Simulation summary

At the DFT (r2SCAN) level, tetragonal Zn2AuSr5 in I4/mcm shows an absorptive part of the interband relative permittivity at 3 eV of 2.5 and an absorptive part of the interband relative permittivity at 5 eV of 3.6.
At the r2SCAN shifted to the HSE06 gap with spin–orbit coupling level, trigonal BiBaAtO6 in P312 shows an index of refraction at 589 nm for light polarized perpendicular to the c-axis of 2.38 and a real part of the refractive index for E ∥ c at 589 nm of 2.16.
According to r2SCAN+rVV10, monoclinic SnCs2Te2Se in C2/m has an average Bader volume per Cs atom of 41.7 Å^3, an average Bader volume per Sn atom of 24.1 Å^3, an average Bader volume per Te atom of 57.8 Å^3 and an average Bader volume per Se atom of 42.3 Å^3.
According to r2SCAN+rVV10, tetragonal SnGa4Sb2Se in I-42m has a dNN(Ga–Se) of 2.57 Å, a dNN(Ga–Sn) of 2.61 Å and a dNN(Ga–Sb) of 2.63 Å.